Calculated properties

Compound, Case, Functional, Remark, Result
polar orthorhombic (Pca21) ZrO2 with Nd on 6.25% of the cation sites and compensating vacancies on 1.56% of the O sites, "stress-free, one quasi-random Zr30Nd2O63 cell, uniform polarization reversal with the polar and spacer layers swapping roles", r2SCAN+rVV10, 4f levels left out, V_TS per cation 34.51 Å^3; calculated bandgap (at the transition state) 3.94 eV
Ce-doped tetragonal Hf₀.₅Zr₀.₅O₂ (P42/nmc) with 6.25% of the cation sites substituted, "epitaxial constraint: polar phase (111), biaxial strain +2%, orientation of lowest energy for this phase, 1 SQS, Hf₁₅Zr₁₅Ce₂O₆₄", r2SCAN+rVV10, "the tetragonal cell is distorted, and is tetragonal only on average", volume/cation 34.33 Å^3; mean in-plane stress (tensile positive) 2.2 GPa
polar orthorhombic (Pca21) Hf₀.₅Zr₀.₅O₂ with La on 6.25% of the cation sites and compensating vacancies on 1.56% of the O sites, "(001) film, biaxial strain ε = +2%, one quasi-random cation arrangement in a Hf₁₅Zr₁₅La₂O₆₃ cell", r2SCAN+rVV10, -, "volume/cation 35.14 Å^3; d_polar, anion average, referenced to fluorite sites 0.252 angstrom; mean in-plane stress (tensile positive) 7.5 GPa"
orthorhombic Pca2_1 ZrO₂ with Y and Ti on 6.25% and 3.12% of the cation sites and compensating V_O on 1.56% of the O sites, "zero stress, single Zr₂₉Y₂TiO₆₃ SQS, homogeneous polarization switching via Pbcm, O ions crossing the cation planes", r2SCAN+rVV10, -, V_TS per cation 33.50 Å^3; calculated bandgap (at the transition state) 3.37 eV
tetragonal (P42/nmc) ZrO2 with Sc on 6.25% of the cation sites and compensating vacancies on 1.56% of the O sites, "clamped to the polar phase's (111) plane at +1% biaxial strain, in its own lowest orientation, one quasi-random Zr30Sc2O63 cell", r2SCAN+rVV10, -, volume/cation 33.82 Å^3; mean in-plane stress (tensile positive) 2.7 GPa
zb-ZnO:Mg with Mg on 16.7% of cation sites, "fully relaxed, single Zn₄₀Mg₈O₄₈ SQS", r2SCAN+rVV10, -, volume/cation 23.40 Å^3
Li-In co-doped wurtzite ZnO with 8.33% Li and 8.33% In on the cation sites, "fully relaxed, single Zn₄₀Li₄In₄O₄₈ SQS", r2SCAN+rVV10, -, volume/cation 23.74 Å^3; c/a lattice parameter ratio 1.586; average internal parameter u 0.3867
"carbon-doped HfO₂ in the polar Pca2_1 phase, C on 6.25% of cation sites", "zero stress, single Hf₃₀C₂O₆₄ SQS, homogeneous polarization switching via Pbcm, O ions crossing the cation planes", r2SCAN+rVV10, -, V_TS per cation 32.96 Å^3; calculated bandgap (at the transition state) 3.95 eV
"non-polar orthorhombic (Pbcn) HfO2 with La on 6.25% of the cation sites and compensating vacancies on 1.56% of the O sites, with the dopants filling adjacent cation planes in turn, normal to the polar phase's c axis", "relaxed lattice, Hf₃₀La₂O₆₃ simulation cell", r2SCAN+rVV10, -, volume/cation 36.65 Å^3
orthorhombic Pca2_1 Hf₀.₅Zr₀.₅O₂ with La and Ge on 12.5% and 6.25% of the cation sites and compensating V_O on 3.12% of the O sites, "σ = 0, Hf₁₃Zr₁₃La₄Ge₂O₆₂ SQS (one configuration), lowest path found for P reversal of 32 f.u., no constraint on the path", r2SCAN+rVV10, -, V_TS per cation 34.61 Å^3; calculated bandgap (at the transition state) 3.95 eV
P21/c monoclinic phase of ZrO₂ with Nd dopants at 6.25% of cation sites and charge-neutralizing O vacancies at 1.56% of sites, "epitaxial constraint: polar phase (111), biaxial strain 0%, orientation of lowest energy for this phase, 1 SQS, Zr₃₀Nd₂O₆₃", r2SCAN+rVV10, -, volume/cation 33.59 Å^3; mean in-plane stress (tensile positive) -7.1 GPa
cubic rocksalt (B1) Al₀.₆₇Sc₀.₃₃N with 4.17% gadolinium substitution on the cation sublattice, "fully relaxed, single Al₃₀Sc₁₆Gd₂N₄₈ SQS", r2SCAN+rVV10, -, volume/cation 19.39 Å^3
Dy-doped wurtzite AlN with Dy on 16.7% of cation sites, "zero stress, one Al₄₀Dy₈N₄₈ SQS supercell, coherent switching path through the planar layered-hexagonal structure", r2SCAN+rVV10, 4f levels left out, V_TS per cation 21.94 Å^3; transition-state c/a ratio 1.293; calculated bandgap (at the transition state) 2.39 eV
"B4-type AlN with 25% of its cation sites occupied by La, columnar dopant ordering along the c axis", "relaxed lattice, Al₃₆La₁₂N₄₈ simulation cell", r2SCAN+rVV10, -, volume/cation 24.97 Å^3; c/a lattice parameter ratio 1.594; average internal parameter u 0.3845
w-AlN with 8.33% As on the anion sublattice, "relaxed lattice, Al₄₈N₄₄As₄ simulation cell", r2SCAN+rVV10, -, volume/cation 22.20 Å^3; c/a lattice parameter ratio 1.600; average internal parameter u 0.3824
B-substituted wurtzite AlN (8.33% of all cation sites) with neighboring c-plane cation layers filled one by one, "lowest unconstrained ferroelectric switching pathway identified for 48 f.u., Al₄₄B₄N₄₈ supercell, zero external stress", r2SCAN+rVV10, -, V_TS per cation 20.60 Å^3; transition-state c/a ratio 1.617; calculated bandgap (at the transition state) 4.11 eV
zb-AlN:Y with Y on 4.17% of cation sites, "fully relaxed, single Al₄₆Y₂N₄₈ SQS", r2SCAN+rVV10, -, volume/cation 21.33 Å^3
La-doped wurtzite AlN with La on 4.17% of cation sites, "fully relaxed, single Al₄₆La₂N₄₈ SQS", r2SCAN+rVV10, -, volume/cation 21.45 Å^3; c/a lattice parameter ratio 1.603; average internal parameter u 0.3818
polar orthorhombic (Pca21) Hf₀.₅Zr₀.₅O₂ with Ga on 6.25% of the cation sites and compensating vacancies on 1.56% of the O sites, "epitaxial constraint: polar phase (001), biaxial strain -1%, orientation of lowest energy for this phase, 1 SQS, Hf₁₅Zr₁₅Ga₂O₆₃", r2SCAN+rVV10, -, volume/cation 32.88 Å^3; mean in-plane stress (tensile positive) -4.5 GPa
"tetragonal HfO₂:Ca,Nb (P42/nmc, 3.12% Ca and 6.25% Nb relative to all cations)", "fully relaxed, single Hf₂₉Nb₂CaO₆₄ SQS", r2SCAN+rVV10, "the tetragonal cell is distorted, and is tetragonal only on average", volume/cation 33.11 Å^3
Mg-Ti co-doped wurtzite GaN with 16.7% Mg and 16.7% Ti on the cation sites, "zero stress, one Ga₃₂Mg₈Ti₈N₄₈ SQS supercell, coherent switching path through the planar layered-hexagonal structure", r2SCAN+rVV10, -, V_TS per cation 22.28 Å^3; transition-state c/a ratio 1.332; calculated bandgap (at the transition state) 1.23 eV
"HfO₂ doped with 6.25% W (cation-site basis) in the polar orthorhombic Pca2_1 phase, with 3.12% cation vacancies (cation-site basis) as charge compensation", "fully relaxed, single Hf₂₉W₂O₆₄ SQS", r2SCAN+rVV10, -, "volume/cation 32.90 Å^3; d_polar, anion average, referenced to fluorite sites 0.296 angstrom"
wz-GaN, "(0001) film, in-plane biaxial strain -2%, best (lowest) unconstrained path found for reversing P in 48 f.u.", r2SCAN+rVV10, -, V_TS per cation 22.42 Å^3; transition-state c/a ratio 1.716; calculated bandgap (at the transition state) 2.44 eV
Sc-doped wurtzite AlN with Sc on 41.7% of cation sites, "zero stress, one Al₂₈Sc₂₀N₄₈ SQS supercell, coherent switching path through the planar layered-hexagonal structure", r2SCAN+rVV10, -, V_TS per cation 22.64 Å^3; transition-state c/a ratio 1.292; calculated bandgap (at the transition state) 1.90 eV